Simulation summary

low-density a-InGaZnO4 (ρ = 5.53 g/cm³), O atom (bonded to 2 Ga; to 2 Ga and 1 Zn without the defect; 3.78 Å from the defect) at interstitial H (charge -1; as a hydroxyl; nearest metals Ga at 2.4 Å, In at 2.8 Å, In at 2.8 Å, Ga at 2.9 Å and Zn at 2.9 Å) by DFT (r2SCAN) (remark: not checked against measurements; a learned potential made the glass; it may ionize in a larger cell; metals trap two of the electrons, and in HSE06 such forms are almost never as stable as charge +1; includes a lasting rearrangement of the glass; without the cell's charged background, about 0.2 eV higher per unit of positive charge; with the core hole its sign may differ) => O 1s XPS binding energy shift (initial-state approximation) referenced to the mean of all O sites in the defect-free film -0.58 eV, O 1s BE shift (initial state only, same atom, defective minus pristine) -0.58 eV